Calculated properties

- bare Ir(111) surface, surface Ir atom (bonded to 9 Ir, and to 2 C of the adsorbate; 0.3 Å above the adsorbate-free surface's top heavy atom; one of 2 alike) beside the adsorbed product of the step C5H5* → C5H4* + H* (earlier: Cp is adsorbed alone), coverage 0.98 per nm²: r²SCAN+rVV10 (remark: the product may have lower forms) length of the shortest iridium–iridium bond 2.72 Å, maximum Ir–Ir bond length 2.89 Å, shortest Ir(surface)–C(adsorbate) bond length 2.32 Å, longest Ir–C bond length to the adsorbate 2.33 Å